Simulation summary

compound; symmetry; method; remark; energy of mixing from Hf3Te2 and Hf3Se2 in the I4/mmm structure [meV/atom]
ordered Hf3Te1.5Se0.5; Amm2, orthorhombic; r2SCAN+rVV10; doubtful: it includes the strain energy of another functional's geometry; 8.972
Hf3TeSe; Cmcm, orthorhombic; optB88-vdW; doubtful: it includes the strain energy of another functional's geometry; 3.926